DFT results

- Li4SeO5 [C2/c]: r²SCAN electron effective mass along an axis tilted 18 degrees from [10−1] 0.64 m_e, conduction-band effective mass normal to that direction 0.88 m_e
- Ba4Ga(CN2)N3 [P2_1/c]: r²SCAN effective mass mn* for electrons 10° away from the c axis 1.4 m_e, electron effective mass along [010] 1.5 m_e, electron effective mass m* along a direction tilted 10° from the reciprocal axis a* 2.5 m_e
- Sr2GaWO6 [P2_1/c]: r2SCAN+U electron effective mass along [010] 1.1 m_e, electron effective mass me* along the a direction 1.3 m_e
- Na3PtSc3O8 [R-3m]: r²SCAN conduction-band effective mass parallel to the ab plane 0.78 m_e, effective electron mass in the c direction 1.7 m_e
- NaNdSe2 [R-3m]: r2SCAN+rVV10 conduction-band effective mass parallel to the ab plane 0.44 m_e, effective electron mass in the c direction 0.61 m_e
- boron subphosphide [R-3m]: r²SCAN conduction-band effective mass parallel to the ab plane 0.48 m_e, effective electron mass in the c direction 0.26 m_e
- C8H8Br2CoN2S2 [C2/c]: r2SCAN+rVV10 electron effective mass m* parallel to the reciprocal axis a* 2.4 m_e, effective electron mass in the c direction 5.8 m_e
- SbAsTeSe2 [R3m]: r2SCAN+rVV10 conduction-band effective mass parallel to the ab plane 0.12 m_e, effective electron mass in the c direction 0.21 m_e
- Na2CeNpBr8 [P-1]: r2SCAN+U effective electron mass in the c direction 4.9 m_e
- Fr2USe3 [Cmcm]: r2SCAN+rVV10 effective electron mass in the c direction 3.0 m_e
- TlVPS5 [C2/m]: r²SCAN electron effective mass along [010] 1.7 m_e
- Bi2ZnO5 [Pbca]: r²SCAN electron effective mass me* along the a direction 0.41 m_e, effective electron mass in the c direction 0.43 m_e, electron effective mass along [010] 0.45 m_e
- Rb2Pb(CO3)2 [R-3m]: r²SCAN conduction-band effective mass parallel to the ab plane 0.55 m_e, effective electron mass in the c direction 1.3 m_e
- Li2PbRuCl8 [P-1]: r2SCAN+rVV10 effective electron mass in the c direction 1.9 m_e, electron effective mass along an axis tilted 18 degrees from [1−10] 33 m_e
- CsNa2SbS4 [I-42m]: r2SCAN+rVV10 conduction-band effective mass parallel to the ab plane 1.3 m_e, effective electron mass in the c direction 0.89 m_e
- BaNiCo2Cl8 [P-3]: r2SCAN+U conduction-band effective mass parallel to the ab plane 19 m_e, effective electron mass in the c direction 9.7 m_e